crystal & symmetry & case & theory & remark & formation energy [eV] \\
\hline
La$_2$SrP & Cm, monoclinic & neutral vacancy on the P sublattice, 36-atom supercell, elemental reference states & SCAN+rVV10 & doubtful: it includes the strain energy of another functional's geometry & 4.3 \\
Rh$_8$Y$_3$Mg & Cm, monoclinic & neutral vacancy on the Y sublattice (next to 3 Mg, 12 Rh and 1 Y), 36-atom supercell, elemental reference states & r²SCAN & - & 3.7 \\
Cd8SSeTe6 & Cm & neutral Te vacancy (site 5 of 6), 32-atom cell, from the pure elements & DFT-LDA & doubtful: it includes the strain energy of another functional's geometry & 3.1 \\
In2AlP3 & C2221 & neutral Al vacancy, 24-atom cell, from the pure elements & r2SCAN+D4 & - & 5.4 \\
InPd$_6$Sb & P4/mmm, tetragonal & neutral vacancy on the Pd sublattice (site 2 of 2), 32-atom supercell, elemental reference states & r2SCAN+SOC & doubtful: it includes the strain energy of another functional's geometry & 1.1 \\
WYN$_3$ & Cmcm, orthorhombic & neutral vacancy on the N sublattice (4-fold site), 30-atom supercell, elemental reference states & r²SCAN & - & 3.4 \\
NaN3 & R-3m & neutral Na interstitial, 32-atom cell, N-rich & r2SCAN+D3(BJ)-ATM & doubtful: it includes the strain energy of another functional's geometry & 2.3 \\
Bi$_2$Mg$_2$NaK & P4mm, tetragonal & neutral vacancy on the Mg sublattice, 24-atom supercell, elemental reference states & r²SCAN & - & 2.2 \\
In$_3$NiMg$_3$Ge$_2$ & P31m, trigonal & neutral Ge-on-Mg antisite defect, 27-atom supercell, elemental reference states & HSE & doubtful: it includes the strain energy of another functional's geometry & 1.0 \\
Mg2RhAl4Ge2 & C2/m & neutral Al vacancy, 36-atom cell, from the pure elements & MS-PBEl & doubtful: it includes the strain energy of another functional's geometry & 1.2 \\
Sc4Ag2InAl & R-3m & neutral Sc vacancy (next to 4 Ag, 1 Al, 3 In and 6 Sc), 32-atom cell, from the pure elements & GGA-PBEsol & - & 1.9 \\
IrRuNbMg & F$\bar{4}$3m, cubic & neutral vacancy on the Ru sublattice, 32-atom supercell, elemental reference states & PET-OMAD-S (machine-learned potential) & - & 1.6 \\
Ca2TiPt3Si4 & P-4m2 & neutral Si vacancy (site 2 of 3), 40-atom cell, from the pure elements & r²SCAN & - & 1.3 \\
PtAgScO$_4$ & Imma, orthorhombic & neutral vacancy on the O sublattice (next to 1 Ag, 1 Pt and 2 Sc), 28-atom supercell, elemental reference states & r2SCAN+D3(BJ) & - & 2.7 \\
Tl$_2$ScLaSe$_4$ & P2/m, monoclinic & neutral vacancy on the Sc sublattice, 32-atom supercell, elemental reference states & r²SCAN & doubtful: the cell, or its vacuum, may be too small for this result & 6.8 \\
Al$_3$InP$_2$Sb$_2$ & P3m1, trigonal & neutral Sb-on-In antisite defect, 32-atom supercell, elemental reference states & r²SCAN & - & 2.3 \\